Simulation summary

CoSi(100) slab with one N atom substituted at the Co site 3.0 Å below its Co/Si-terminated surface, N moves off-site on relaxation
functional: rev-vdW-DF2
remark: this method missed its lab check on pure metals
solute segregation energy (zero at the corresponding site 4.3 Å deep, negative where this site is more stable): -0.47 eV

a 5-atom Cu cluster on TiN(111), with a full layer of O in the places of the next N, and H on one O in three, unreacted with the surface
functional: r2SCAN+rVV10
remark: this method missed its lab check; an idealized termination; the flat form isn't level
energy of the heaped or upright form less the flat-lying form: -0.21 eV

TiBr4* + AlH3* -> AlH3Br* + TiBr3* on γ-TiAl(110) with Al termination
functional: r2SCAN+rVV10//rev-vdW-DF2
remark: this method puts whole depositions too far uphill; a bond is so stretched that an adsorbate may be little more than its pieces; the energy of spin polarization is rev-vdW-DF2's; the slab's lower magnetic state isn't used
surface reaction energy ΔE, each adsorbate in its own cell: -0.29 eV

O vacancy near the amorphous HfO2/amorphous In2O3 interface, 0.0 Å into the amorphous HfO2 from interface 1, total charge +2, reaction: H in the O vacancy + H on a nearby anion → the vacancy + H2
functional: HISS + transition-state theory with a kT/h prefactor
remark: one path at one site in one model; the start differs between HSE06 and r2SCAN; not checked against measurements
lg(kf/s⁻¹), ZPE-corrected, at 125 °C: -1.7
lg(kf/s⁻¹), ZPE-corrected, at 400 °C: 4.5

Langmuir–Hinshelwood reaction O* + H2O* → 2 OH* on Rh(111)
functional: r2SCAN+rVV10//rev-vdW-DF2
remark: not checked against measurements; the slab's lower magnetic state isn't used
surface reaction energy ΔE, each adsorbate in its own cell: 0.11 eV

4H-SiC, pair made of nitrogen in an interstitial position and a nitrogen substitutional on carbon, 4H polytype, charge 0, Cs symmetry, local vibrational mode: the 2nd highest of 5
functional: HSE06 at r2SCAN's lattice
harmonic vibrational frequency: 1081 1/cm

a free-standing (011) film of 8 cation layers cut from monoclinic (P21/c) Hf0.5Zr0.5O2, Hf and Zr in alternate planes, at +3% biaxial strain, bare
functional: HSE06 on r2SCAN+rVV10 geometries
remark: not checked against measurements; the k-mesh can miss a band edge
electron affinity χ referenced to the bulk CBM on the side with the higher vacuum level: 1.60 eV
electron affinity measured from the bulk EC to the lower of the two surface vacuum levels: 1.54 eV

gas-phase electron-impact dissociative ionization e + SiCl2Br2 → SiCl2Br⁺ + Br + 2e
functional: r2SCAN-D4//ωB97X-D3(BJ)
remark: not checked against measurements
thermodynamic energy threshold E_thr at 0 K: 11.64 eV

Si(100)-p(2×2) (bare surface, buckled dimers), reaction Si2H6 → SiH3* + SiH3*, 1.18 nm² periodic slab, gas held at 10 Pa
functional: transition-state theory on HSE06-D3(BJ)//r2SCAN+rVV10
remark: r2SCAN+rVV10 missed its lab check on sticking probabilities; a lower path may exist; an approximate top, which may be no true saddle
log10 of the site-normalised net rate (s⁻¹) at 150 °C, parallel reactions not considered: 1.5
log10 of the site-normalised net rate (s⁻¹) at 250 °C, parallel reactions not considered: 1.4
log10 of the site-normalised net rate (s⁻¹) at 350 °C, parallel reactions not considered: 1.4
log10 of the site-normalised net rate (s⁻¹) at 450 °C, parallel reactions not considered: 1.4

non-crystalline In-Zn oxide of metal composition In:Zn = 1:3, O atom (bonded to 1 In and 3 Zn at 1.94 to 2.40 Å), undefected host, quenched structure no. 1
functional: r2SCAN
remark: such values missed their lab check; a learned potential made the glass
¹⁷O quadrupolar coupling constant C_Q: 5.18 MHz
quadrupolar asymmetry parameter ηQ: 0.83

amorphous In-Ga-Zn oxide (In:Ga:Zn = 3:1:1), O atom (bonded to 1 In and 2 Ga; 3.69 Å from the defect) at interstitial H (charge +1; as a hydroxyl; nearest metals Zn at 2.4 Å, In at 2.6 Å, Ga at 2.7 Å, In at 3.1 Å and In at 3.1 Å)
functional: r2SCAN
remark: such values missed their lab check; a learned potential made the glass
¹⁷O quadrupolar coupling constant C_Q: 5.14 MHz
quadrupolar asymmetry parameter ηQ: 0.51

RP-phase Ba2HfO4, (001) epilayer with 0% biaxial strain, sp. gr. I4/mmm
functional: HSE06 on r2SCAN+rVV10 geometries
remark: not checked against measurements
calculated bandgap: 4.90 eV

gas-phase elimination of atomic bromine from SeHBr⁺ yielding SeH⁺
functional: ωB97M-V//ωB97X-D3(BJ)
remark: not checked against measurements
energy of dissociation at 0 K: 2.52 eV

amorphous In-Ga-Zn oxide (In:Ga:Zn = 3:1:2), In atom (bonded to 6 O at 2.02 to 2.52 Å), defect-free, quenched sample 1
functional: r2SCAN
remark: such values missed their lab check, which had only other elements; a learned potential made the glass
quadrupole coupling constant C_Q of ¹¹⁵In: -254 MHz
quadrupolar asymmetry parameter ηQ: 0.40

amorphous In-Ga-Zn-O (In:Ga:Zn = 5:1:6), Zn atom (bonded to 4 O; to 5 O without the defect; 2.39 Å from the defect) at an O vacancy (charge +2; the missing O was bonded to 2 In and 2 Zn; nearest metals Zn at 2.0 Å, Zn at 2.4 Å, In at 2.4 Å, In at 2.7 Å and Zn at 3.0 Å)
functional: r2SCAN
remark: such values missed their lab check; a learned potential made the glass
⁶⁷Zn quadrupolar coupling constant C_Q: 46.7 MHz
quadrupolar asymmetry parameter ηQ: 0.10

clean (0001) surface of cobalt, reaction [C2H3O2]* + HfCl4 → Cl* + [C2H3O2]HfCl3* at a full inhibitor layer of acetic acid (bound by AcOH → C2H3O2* + ½ H2; 6.8 per nm²), 1.47 nm² periodic slab, gas held at 10 Pa
functional: transition-state theory on optB88-vdW//r2SCAN+rVV10
remark: not checked against measurements; from a constrained structure, not a true saddle; the product can fall back, so it assumes a further step that takes 1 s; the top may be a constrained point on the way into the layer; with estimated vibrations
log10 of the site-normalised net rate (s⁻¹) at 150 °C, parallel reactions not considered: 2.0
log10 of the site-normalised net rate (s⁻¹) at 250 °C, parallel reactions not considered: -0.8
log10 of the site-normalised net rate (s⁻¹) at 350 °C, parallel reactions not considered: -2.6

(001)Si/Si4O5N2 structure, Si atom (bonded to 1 O at 1.60 Å and 3 N at 1.69 to 1.89 Å; 0.0 Å from the defect's centre; 1.4 Å into the amorphous Si4O5N2 from the interface) at a Si dangling bond (backed by two N and one O) (charge +1; 1.4 Å into the amorphous Si4O5N2 from the interface) in a stack
functional: r2SCAN ΔSCF on HSE06 geometries
remark: atoms' shifts narrowly missed their lab check; one small model of the interface; the frozen core made Si's shifts 12% too large in test molecules; includes this model's interface dipole
Si 2p core-level shift relative to the mean binding energy inside defect-free Si: 4.20 eV

O vacancy in a stack of orthorhombic Hf0.5Zr0.5O2 between TiN(111) electrodes, in o-Hf0.5Zr0.5O2, 8.6 Å from the electrode surface plane at interface 2, 2 Hf + 1 Zr site coordination, areal density 6.3×10¹³ cm⁻²
functional: r2SCAN
remark: one site in one model; far spins add noise; not checked against measurements
E_form (EF = electrode Fermi level, μ referenced to molecular O2): 6.68 eV
energy to transfer this site's O into an inner interstitial site of the electrode (negative if energetically favourable): 7.82 eV
reaction energy for O scavenging from this site by an existing N vacancy in the electrode (negative = exothermic): 1.81 eV
ΔE(O: this site → nearer interface), negative if favorable: 0.84 eV

gaseous BCl2(OMe), name: dichloro(methoxy)borane
functional: ωB97X-D3(BJ)
shortest B–Cl bond length (central atom to ligand): 1.754 Å
longest B–Cl distance from the central atom to a ligand: 1.764 Å
B–O distance: 1.336 Å
θ_Cl-B-Cl: 119 °
narrowest Cl–B–O angle: 119 °
largest ∠Cl–B–O: 122 °

surface reaction NH3* → NH2* + H* on the (111) face of iridium at an initial methylcyclopentadienyl (MeCp) coverage of 1.2 nm⁻², surface cell area 1.61 nm²
functional: rev-vdW-DF2
remark: this method missed its lab check on clean surfaces' barriers; the clean surface's cell may differ in width
change in transition-state energy from the clean surface, with both energies relative to the gas: 0.15 eV

second transition state in the aqueous cleavage of the Si-Br bond of SiH3-Br by water (helped by HF), 3 further explicit waters, etchant at 1 mol/L, associative path; at this point: Si-Br breaks and 2 H transfers
functional: ωB97M-V/SMD//B3LYP-D4
Wiberg bond index (WBI) for the Si-Br bond to the departing group: 0.29
IAO partial charge of the central Si: 0.92 e
IAO-derived partial atomic charge on the Br being displaced: -0.72 e

the reaction Ni(iPr-dad)* → Ni(CH3CH(CH3)NCHCHNC(CH3)CH3)* + H* on Ni/Si-terminated NiSi(111), iPr-dad: 1,4-diisopropyl-1,4-diazabutadiene
functional: rev-vdW-DF2
remark: this method missed its lab check; the barrier may be far too high, as the path may not begin at the reactant's lowest pose
Ea from the adsorbed reactant: 0.96 eV

Ag (Fm-3m, #225), phosphorus in an interstitial position
functional: RPBE + defect scattering theory
dilute-limit defect resistivity per at.%: 10.4 μΩ cm per at.%

amorphous In-Ga-Zn-O (In:Ga:Zn = 2:2:1), Ga atom (neighbours O at 1.86, 1.88 and 1.90 Å; H at 1.58 Å; nearest metal Zn at 3.08 Å; 1.58 Å from the defect) at interstitial H (charge -1; as H on metal; nearest metals Ga at 1.6 Å, In at 2.5 Å, Zn at 3.3 Å, Zn at 3.3 Å and In at 3.3 Å)
functional: HSE06 on r2SCAN geometries
remark: such values missed their lab check; a learned potential made the glass; usually not the lowest form at this charge
NQCC C_Q for Ga-71: -15.6 MHz
quadrupolar asymmetry parameter ηQ: 0.38

a-InGaZnO4, Zn atom (bonded to 4 O; 3.79 Å from the defect) at an O vacancy holding one H (charge +1; as H on metal; the missing O was bonded to 2 Ga and 1 Zn; nearest metals Ga at 1.8 Å, Zn at 1.8 Å, Ga at 2.9 Å, Zn at 3.8 Å and Ga at 3.9 Å)
functional: r2SCAN
remark: such values missed their lab check; a learned potential made the glass
⁶⁷Zn quadrupolar coupling constant C_Q: -30.1 MHz
quadrupolar asymmetry parameter ηQ: 0.79

borophosphosilicate glass (Si28B6P4O75, B:P:Si = 3:2:14), reaction P=O + HF → P(F)-OH of one molecule with one P=O bond, representative site with d(P=O) = 1.45 Å, nearest-neighbour O at 1.45, 1.54, 1.57 and 1.60 Å from the attacked P, =O atom bound to 1 P
functional: PBE0-D3(BJ) on r2SCAN+rVV10 geometries
remark: the glass is a bond-switching model
calculated zone-center band gap of the bare supercell before adding the molecule: 7.78 eV
calculated zone-center band gap of the supercell with the intact molecule next to the reaction site: 7.84 eV
calculated band gap Eg of the simulation cell (Γ point, product): 7.76 eV

W (Im-3m, #229), interstitial C at the coherent twin boundary on (112)
functional: PBEsol on r2SCAN geometries
remark: not checked against measurements; may not be converged with the cell's size
ΔE_seg, most favourable site in the fault, negative values favouring segregation: -1.975 eV

antipolar o-HfO2 (Pbca) with 6.25% of cation sites occupied by Al and 6.25% by Ta, zero external stress, random alloy modelled by one Hf28Al2Ta2O64 SQS
functional: r2SCAN+rVV10
volume per cation: 32.32 Å3

hydroxylated monoclinic HfO2(-111) surface (2.3 terminal OH/nm², 2.3 bridging OH/nm²), F atom (bonded to Mo; F-Mo 1.86 Å) of intact adsorbed MoF6, surface coverage 0.76 nm⁻²
functional: r2SCAN ΔSCF on r2SCAN+rVV10 geometries
remark: not checked against measurements; partly dissociated, with a bond stretched by over 18%
F 1s core-level shift with respect to Mo-bound F in gaseous MoF6: -3.45 eV
F 1s binding-energy shift excluding final-state relaxation, relative to F bound to Mo in gaseous MoF6: -1.96 eV
final-state relaxation contribution to the F 1s chemical shift from fluorine bonded to molybdenum in the free MoF6 molecule: -1.49 eV

the gas-phase dissociation SeHBr → SeBr + H
functional: B2GP-PLYP-D3(BJ)//ωB97X-D3(BJ)
remark: not checked against measurements
bond dissociation energy (BDE) at 0 K: 2.88 eV

pristine α-Al2O3(0001), F atom (bonded to C, and to Al of the surface) of intact adsorbed CF3COOH, surface coverage 0.73 nm⁻²
functional: HSE06 ΔSCF on r2SCAN+rVV10 geometries
remark: not checked against measurements; at best metastable, as a reacted form is lower; a bond of the surface opens
F 1s core-level shift with respect to C-bound F in gaseous CF3COOH: -1.35 eV

the reaction CH3* → CH2* + H* on Al/Ir-terminated IrAl(110)
functional: rev-vdW-DF2
remark: this method missed its lab check
Ea from the adsorbed reactant: 0.48 eV